low-density non-crystalline InGaZnO$_{4}$ (mass density 5.53 g/cm³), Zn atom (bonded to 4 O; 3.97 Å from the defect) at interstitial H (charge -1; as a hydroxyl; nearest metals Ga at 2.3 Å, Zn at 2.4 Å, Zn at 2.7 Å, Ga at 2.8 Å and In at 2.9 Å)
functional: DFT (r2SCAN)
remark: such values missed their lab check; a learned potential made the glass; metals trap two of the electrons, and in HSE06 such forms are almost never as stable as charge +1
⁶⁷Zn quadrupole coupling C_Q (eQV_zz/h): 18.0 MHz
quadrupole asymmetry parameter η: 0.62

amorphous In-Ga-Zn-O (In:Ga:Zn = 3:1:2), Zn atom (bonded to 4 O; 3.54 Å from the defect) at interstitial H (charge +1; as a hydroxyl; nearest metals In at 2.4 Å, In at 2.6 Å, In at 2.8 Å, In at 2.9 Å and In at 3.4 Å)
functional: LAK on r2SCAN geometries
remark: such values missed their lab check; a learned potential made the glass
⁶⁷Zn quadrupole coupling C_Q (eQV_zz/h): 37.8 MHz

amorphous In-Ga-Zn-O (In:Ga:Zn = 1:3:2), Zn atom (bonded to 4 O at 1.97 to 2.11 Å), undefected host, quenched structure no. 4
functional: HSE06 on r2SCAN geometries
remark: such values missed their lab check; a learned potential made the glass; the sign means little, as η is near 1
⁶⁷Zn quadrupole coupling C_Q (eQV_zz/h): 15.2 MHz

a-GaZnO (Ga:Zn = 1:1), Zn atom (bonded to 4 O; 3.65 Å from the defect) (the higher in coupling of 2 such) at an O vacancy holding two H (charge +2; as one H on metal and a hydroxyl; the missing O was bonded to 2 Ga and 2 Zn; nearest metals Ga at 1.8 Å, Zn at 2.6 Å, Zn at 2.9 Å, Ga at 3.0 Å and Zn at 3.1 Å)
functional: HSE06 on r2SCAN geometries
remark: such values missed their lab check; a learned potential made the glass
⁶⁷Zn quadrupole coupling C_Q (eQV_zz/h): -11.0 MHz

amorphous In-Ga-Zn-O (In:Ga:Zn = 2:1:1), Zn atom (bonded to 4 O; 3.69 Å from the defect) at an O vacancy holding one H (charge +1; as H on metal; the missing O was bonded to 2 In and 1 Ga; nearest metals In at 2.1 Å, In at 2.1 Å, Ga at 2.8 Å, Zn at 3.7 Å and Ga at 3.9 Å)
functional: DFT (r2SCAN)
remark: such values missed their lab check; a learned potential made the glass; includes a lasting rearrangement of the glass
⁶⁷Zn quadrupole coupling C_Q (eQV_zz/h): 22.4 MHz
quadrupole asymmetry parameter η: 0.37

a-GaZnO (Ga:Zn = 1:5), Zn atom (bonded to 4 O; to 5 O without the defect; 2.71 Å from the defect) at an O vacancy holding one H (charge +1; as H on metal; the missing O was bonded to 4 Zn; nearest metals Zn at 1.7 Å, Zn at 2.1 Å, Zn at 2.7 Å, Zn at 2.7 Å and Ga at 3.2 Å)
functional: DFT (r2SCAN)
remark: such values missed their lab check; a learned potential made the glass
⁶⁷Zn quadrupole coupling C_Q (eQV_zz/h): 20.4 MHz
quadrupole asymmetry parameter η: 0.78

amorphous In-Ga-Zn-O (In:Ga:Zn = 2:1:2), Zn atom (bonded to 4 O and 1 H; to 4 O without the defect; 1.80 Å from the defect) at interstitial H (charge -1; as H on metal; nearest metals In at 1.8 Å, Zn at 1.8 Å, In at 3.0 Å, Zn at 3.1 Å and Zn at 3.2 Å)
functional: DFT (r2SCAN)
remark: such values missed their lab check; a learned potential made the glass; usually not the lowest form at this charge
⁶⁷Zn quadrupole coupling C_Q (eQV_zz/h): -15.2 MHz
quadrupole asymmetry parameter η: 0.44

a-InZnO (In:Zn = 1:1), Zn atom (bonded to 4 O at 1.92 to 2.09 Å), undefected host, quenched structure no. 4
functional: DFT (r2SCAN)
remark: such values missed their lab check; a learned potential made the glass
⁶⁷Zn quadrupole coupling C_Q (eQV_zz/h): -23.1 MHz
quadrupole asymmetry parameter η: 0.53

amorphous In-Ga-Zn-O (In:Ga:Zn = 1:1:4), Zn atom (bonded to 4 O at 1.97 to 2.06 Å), undefected host, quenched structure no. 2
functional: r2SCAN with semicore states
remark: such values missed their lab check; a learned potential made the glass
⁶⁷Zn quadrupole coupling C_Q (eQV_zz/h): -19.5 MHz

amorphous Ga-Zn oxide (Ga:Zn = 1:2), Zn atom (bonded to 4 O at 1.91 to 2.05 Å), defect-free, quenched sample 2
functional: LAK on r2SCAN geometries
remark: such values missed their lab check; a learned potential made the glass
⁶⁷Zn quadrupole coupling C_Q (eQV_zz/h): -23.2 MHz

a-InZnO (In:Zn = 1:3), Zn atom (bonded to 4 O at 1.93 to 2.08 Å), undefected host, quenched structure no. 2
functional: DFT (r2SCAN)
remark: such values missed their lab check; a learned potential made the glass; the sign means little, as η is near 1
⁶⁷Zn quadrupole coupling C_Q (eQV_zz/h): -21.0 MHz
quadrupole asymmetry parameter η: 0.90

a-InZnO (In:Zn = 1:5), Zn atom (bonded to 4 O; 2.92 Å from the defect) at an O vacancy (charge +2; the missing O was bonded to 4 Zn; nearest metals Zn at 1.7 Å, Zn at 2.1 Å, Zn at 2.9 Å, Zn at 2.9 Å and Zn at 3.0 Å)
functional: HSE06 on r2SCAN geometries
remark: such values missed their lab check; a learned potential made the glass
⁶⁷Zn quadrupole coupling C_Q (eQV_zz/h): 28.0 MHz